DFT results

Calculations on Zr3O (R-3c, rhombohedral) (ε_[11-20] = +1.5%, uniaxial) with PBEsol yield a density of states within about 0.2 eV of the Fermi energy of 0.453 states/eV per atom, a strain energy of 1.697 meV/atom and a tension-positive uniaxial stress of 2.094 GPa.
Calculations on Cd2Pd5Ag (I4/mmm, tetragonal) with r²SCAN yield a density of states within about 0.2 eV of the Fermi energy of 0.568 states/eV per atom.
With r2SCAN-L, we obtain for Pb3Ni2IrLa3 (P-62m, hexagonal) a density of states within about 0.2 eV of the Fermi energy of 0.490 states/eV per atom.
Calculations on ZnIr2Sc4 (R-3m, rhombohedral) with PBEsol yield a density of states within about 0.2 eV of the Fermi energy of 0.703 states/eV per atom.
Calculations on CoPd5 (P-6m2) (-0.8% biaxial strain in the (0001) plane) with r2SCAN+rVV10 yield a density of states within about 0.2 eV of the Fermi energy of 1.091 states/eV per atom, a spin polarization near the Fermi level of -60.38 %, a largest atomic spin magnetic moment of 2.227 μB, a strain energy of 2.053 meV/atom and an average in-plane stress (tensile positive) of -2.928 GPa.
With rev-vdW-DF2, we obtain for SnSiTe3 (P-31m, trigonal) (ε_biax = +1.5% in the (0001) plane) a density of states within about 0.2 eV of the Fermi energy of 0.448 states/eV per atom, a strain energy of 2.645 meV/atom and an average in-plane stress (tensile positive) of 0.946 GPa.
With BEEF-vdW, we obtain for CdCoRhTa (I-4m2, tetragonal) (in the TaRhCoZn lattice) a density of states within about 0.2 eV of the Fermi energy of 0.400 states/eV per atom, a Fermi velocity averaged over the Fermi surface of 4.854 10⁵ m/s and a largest atomic spin magnetic moment of 0.000 μB.
With BEEF-vdW, we obtain for In2AgCoNi2 (Amm2, orthorhombic) (in the Ni2AuAgIn2 lattice) a density of states within about 0.2 eV of the Fermi energy of 0.793 states/eV per atom, a spin polarization near the Fermi level of -37.06 % and a largest atomic spin magnetic moment of 1.857 μB.
With TM, we obtain for AlRhU (P-62m, hexagonal) (ε_[0001] = +1.5%, uniaxial) a density of states within about 0.2 eV of the Fermi energy of 1.219 states/eV per atom, a spin polarization near the Fermi level of 42.94 % and a largest atomic spin magnetic moment of 1.929 μB. Measurements on unstrained AlRhU (ZrNiAl type, P-62m) find an ordered moment of 0.94 μB (for U, polarized neutron diffraction).
With r²SCAN, we obtain for NiRh4Ru (Amm2, orthorhombic) a density of states within about 0.2 eV of the Fermi energy of 1.326 states/eV per atom, a spin polarization near the Fermi level of -1.00 % and a largest atomic spin magnetic moment of 0.621 μB.
Calculations on Ga2B2N3Sb (R3m, rhombohedral) with MS-PBEl yield a density of states within about 0.2 eV of the Fermi energy of 0.107 states/eV per atom.
Calculations on AuCr3 (Pm-3n, cubic) with r2SCAN+rVV10 yield a density of states within about 0.2 eV of the Fermi energy of 1.074 states/eV per atom.
Calculations on Ga2CoFeV2Mo2 (P-4m2, tetragonal) with PBEsol yield a density of states within about 0.2 eV of the Fermi energy of 0.977 states/eV per atom, a spin polarization near the Fermi level of -45.14 % and a largest atomic spin magnetic moment of 1.225 μB.
With HSE12s, we obtain for LaLi2Si2 (P4/mmm, tetragonal) a density of states within about 0.2 eV of the Fermi energy of 0.429 states/eV per atom.
Calculations on TaRbH6 (Pmmm, orthorhombic) (under 2.5 GPa pressure) with LDA yield a density of states within about 0.2 eV of the Fermi energy of 0.273 states/eV per atom.
Calculations on Cu3Au-type InNi3 with optB86b-vdW yield a density of states within about 0.2 eV of the Fermi energy of 1.039 states/eV per atom, a Fermi velocity averaged over the Fermi surface of 2.308 10⁵ m/s, a spin polarization near the Fermi level of -48.23 % and a largest atomic spin magnetic moment of 0.252 μB.